crystal  space group  system  method  calculated VBM–CBM gap [eV]  experiment
ordered Sc0.5Al0.5N  C2/m  -  BLYP  0.85  -
CdAuP3 (cadmium gold phosphide)  C2/m  -  revPBE  0.00  -
CuCl (copper chloride)  -  (110) film, thickness ~9 Å, I replacing the outermost Cl atoms  HSE  2.02  -
orthorhombic PbO  -  sheet, 1 layer thick  HSE06@PBE  3.75  bulk PbO (massicot, Pbcm): band gap = 2.8 eV
SnGe5  P3m1  (11-20) surface, 6.3 Å film, hydrogen-capped  PBE+D3  0.97  -
ZrPtSe2Te2  -  sheet  HSE  0.80  -
(100)-oriented intermetallic InBi surface  P4/nmm  9.8 Å thick film  WC  0.00  -
wurtzite AlN  P63mc  (10-10) surface, 13.5 Å film  GGA-PBEsol  2.75  bulk AlN (wurtzite, P63mc): band gap = 6.2 eV (300 K, direct)